First-principles data

Task: estimate the r2SCAN meta-GGA result for a (101)-oriented La₄GeN₃ surface (space group P2₁/m) (remark: on (101), with the saddle 0.25 eV below the gas).
Answer: barrier to splitting gaseous NH3 in r2SCAN 0.00 eV

Task: estimate the r2SCAN meta-GGA result for a (201)-oriented UHf₃C₄ surface (space group Pmmm) (remark: on (201), with the saddle 0.06 eV below the gas).
Answer: barrier to splitting gaseous NH3 in r2SCAN 0.00 eV

Q: What does r2SCAN meta-GGA give for a (210)-oriented ScNiAs surface (space group Pnma) (remark: on (210), with the saddle 0.03 eV below the gas)?
A: The barrier to splitting gaseous NH3 in r2SCAN is 0.00 eV.

Q: What does r2SCAN meta-GGA give for a (102)-oriented LaZnSnO surface (space group P4/nmm) (remark: on (102), N next to La, H to La and O)?
A: The barrier to splitting gaseous NH3 in r2SCAN is 0.07 eV, the barrier to splitting adsorbed NH3 in r2SCAN is 0.85 eV and the transition-state energy for splitting NH3 in r2SCAN is 0.07 eV.

Q: What does r2SCAN meta-GGA give for a (112)-oriented UCo₂AsN surface (space group Cmcm) (remark: on (112), with the saddle 0.07 eV below the gas)?
A: The barrier to splitting gaseous NH3 in r2SCAN is 0.00 eV.

Q: What does r2SCAN meta-GGA give for the (100) surface of Sc2CSe (space group Fd-3m) (remark: on (100), with the saddle 0.31 eV below the gas)?
A: The barrier to splitting gaseous NH3 in r2SCAN is 0.00 eV.

Q: What does r2SCAN meta-GGA give for a (31-1)-oriented Y₃TaN₄ surface (space group C2/m) (remark: on (31−1), with the saddle 0.25 eV below the gas)?
A: The barrier to splitting gaseous NH3 in r2SCAN is 0.00 eV.

Q: What does r2SCAN meta-GGA give for a (100)-oriented MgNi₄In surface (space group F-43m) (remark: on (100), with the saddle 0.06 eV below the gas)?
A: The barrier to splitting gaseous NH3 in r2SCAN is 0.00 eV.

Q: What does r2SCAN meta-GGA give for a (001)-oriented La₂₄OTe₄₅I surface (space group Cm) (remark: on the OTe10I side of (001), with the saddle 0.56 eV below the gas)?
A: The barrier to splitting gaseous NH3 in r2SCAN is 0.00 eV.

Q: What does r2SCAN meta-GGA give for the (20-1) surface of Ca3AgSi3 (space group C2/m) (remark: on (20−1), N next to Ca, H to Ca and Si)?
A: The barrier to splitting gaseous NH3 in r2SCAN is 0.08 eV, the barrier to splitting adsorbed NH3 in r2SCAN is 0.92 eV, the transition-state energy for splitting NH3 in r2SCAN is 0.08 eV and the energy of NH3's fragments side by side in r2SCAN is -0.78 eV.

Q: What does r2SCAN meta-GGA give for a (110)-oriented Ga₄Al₁₂SiAs₁₅ surface (space group I-43m) (remark: on the Ga2Al2SiAs3 side of (110), with the saddle 0.59 eV below the gas)?
A: The barrier to splitting gaseous NH3 in r2SCAN is 0.00 eV.

Task: estimate the r2SCAN meta-GGA result for a (100)-oriented SrY₃GaS₃ surface (space group Pm-3m) (remark: on the Y2GaS side of (100), N next to Y, H to Ga and Y).
Answer: barrier to splitting gaseous NH3 in r2SCAN 0.18 eV, barrier to splitting adsorbed NH3 in r2SCAN 1.11 eV, transition-state energy for splitting NH3 in r2SCAN 0.18 eV and energy of NH3's fragments side by side in r2SCAN -0.57 eV